We ran r²SCAN+rVV10 on GdGaO3(110) on a Cs2O(0001) substrate and found that its ideal work of separation is 0.70 J/m², its shortest nearest-neighbour distance across the interface is 2.03 angstrom and its dipole-induced potential shift at the interface is 1.80 eV.
We ran r²SCAN+rVV10 on SrHfO3(010) on a monoclinic Al2O3(100) substrate and found that its ideal work of separation is 2.13 J/m², its shortest nearest-neighbour distance across the interface is 1.92 angstrom and its dipole-induced potential shift at the interface is -1.07 eV.
When Bi2Sn2O7(110) on a Te(10-10) substrate is calculated with r²SCAN+rVV10, the ideal work of separation is 0.30 J/m², the shortest nearest-neighbour distance across the interface is 2.89 angstrom and the dipole-induced potential shift at the interface is 0.48 eV.
We ran r²SCAN+rVV10 on HfW2(111) on a Ta(111) substrate and found that its ideal work of separation is 6.04 J/m², its shortest nearest-neighbour distance across the interface is 2.64 angstrom and its contact potential difference is 1.14 eV.
When PbS(100) on a tetragonal ZrO2(001) substrate is calculated with r²SCAN+rVV10, the ideal work of separation is 0.40 J/m², the shortest nearest-neighbour distance across the interface is 2.79 angstrom and the dipole-induced potential shift at the interface is -0.28 eV.
When Ni2In3(10-10) on a Rb2Te(111) substrate is calculated with r²SCAN+rVV10 (remark: this method failed a lab check: work of separation), the ideal work of separation is 0.50 J/m².
When CoAl(110) on ThO2(110) (fluorite structure) is calculated with r²SCAN+rVV10 (remark: this method failed a lab check: a work of adhesion's change between two substrates), the ideal work of separation is 1.10 J/m², the work of adhesion Wad (at most 2γ_metal) is 1.10 J/m² and the equilibrium wetting angle θeq is 126 °.
When Pbcn W2C(010) on Pm-3m Ti3AlC(110) is calculated with r²SCAN+rVV10, the ideal work of separation is 5.32 J/m², the shortest nearest-neighbour distance across the interface is 2.01 angstrom and the contact potential difference is 1.46 eV.
When Fm-3m ScAs(100) on P6422 TaSi2(10-11) is calculated with r²SCAN+rVV10, the ideal work of separation is 1.71 J/m², the shortest nearest-neighbour distance across the interface is 2.43 angstrom and the contact potential difference is -0.30 eV.
When I41md NbAs(101) on F-43m CdSe(110) is calculated with r²SCAN+rVV10 (remark: this method failed a lab check: work of separation), the ideal work of separation is 1.54 J/m².
When CaGe2O5(010) on a K2Pt(111) substrate is calculated with r²SCAN+rVV10, the ideal work of separation is 0.65 J/m², the shortest nearest-neighbour distance across the interface is 2.50 angstrom and the dipole-induced potential shift at the interface is 1.89 eV.
When P-6m2 ZrTe(10-10) on Cmm2 V2MoO8(010) is calculated with r²SCAN+rVV10 (remark: this method failed a lab check: work of separation), the ideal work of separation is 0.48 J/m².
We ran r²SCAN+rVV10 on Cs2PtCl6(111) on a BaGeF6(11-20) substrate and found that its ideal work of separation is 0.27 J/m², its shortest nearest-neighbour distance across the interface is 2.86 angstrom and its dipole-induced potential shift at the interface is -0.43 eV.
When Mg(0001) on a CoF2(101) substrate is calculated with r²SCAN+rVV10 (remark: this method failed a lab check: work of separation), the ideal work of separation is 1.56 J/m².
When a Rh(111) coating on PtCoO2(01−12) (delafossite structure) is calculated with r²SCAN+rVV10, the ideal work of separation is 2.67 J/m², the work of adhesion Wad (at most 2γ_metal) is 2.67 J/m², the equilibrium wetting angle θeq is 90 ° and the equilibrium interfacial distance d0 is 1.93 angstrom.
When Ag3Sn(100) on a Ti2GaC(0001) substrate is calculated with r²SCAN+rVV10, the ideal work of separation is 3.62 J/m², the shortest nearest-neighbour distance across the interface is 2.90 angstrom and the contact potential difference is -0.32 eV.
We ran r²SCAN+rVV10 on P63/mmc InGaO3(10-12) on P-4m2 InGaSb2(100) [zincblende (110)] and found that its ideal work of separation is 0.90 J/m², its shortest nearest-neighbour distance across the interface is 1.89 angstrom and its dipole-induced potential shift at the interface is 1.11 eV.
When InBO3(10-14) on a cubic C(100) substrate is calculated with r²SCAN+rVV10, the ideal work of separation is 1.88 J/m², the shortest nearest-neighbour distance across the interface is 1.40 angstrom and the dipole-induced potential shift at the interface is -0.52 eV.
When SrSn(010) on a CuTe(001) substrate is calculated with r²SCAN+rVV10, the ideal work of separation is 0.89 J/m², the shortest nearest-neighbour distance across the interface is 3.20 angstrom and the contact potential difference is -2.57 eV.
We ran r²SCAN+rVV10 on Gd2BiO2(101) on a hexagonal CdS(10-10) substrate (remark: this method failed a lab check: work of separation) and found that its ideal work of separation is 0.82 J/m².
We ran r²SCAN+rVV10 on Fm-3m Ag(111) on R-3m SrSn2As2(0001) and found that its ideal work of separation is 1.01 J/m², its shortest nearest-neighbour distance across the interface is 2.70 angstrom and its contact potential difference is 0.81 eV.
When Fm-3m PbS(110) on Ia-3 La2O3(110) is calculated with r²SCAN+rVV10, the ideal work of separation is 0.86 J/m², the shortest nearest-neighbour distance across the interface is 2.35 angstrom and the dipole-induced potential shift at the interface is 1.53 eV.
When TaRu(101) on a tetragonal MoO2(100) substrate is calculated with r²SCAN+rVV10, the ideal work of separation is 2.59 J/m², the shortest nearest-neighbour distance across the interface is 1.90 angstrom and the contact potential difference is -1.42 eV.
When Yb3Si5(10-10) on a Pt2Si(101) substrate is calculated with r²SCAN+rVV10, the ideal work of separation is 2.90 J/m², the shortest nearest-neighbour distance across the interface is 2.33 angstrom and the contact potential difference is -0.89 eV.